| crystal | method | formation enthalpy [eV atom⁻¹] |
|---|---|---|
| inverse perovskite LiBaF<sub>3</sub> | GGA-PBE | -3.49 |